Simulation summary

DFT (r2SCAN) predicts that PtPd3Si4 in Cmc21 has a cell volume per atom of 14.9 Å3/atom.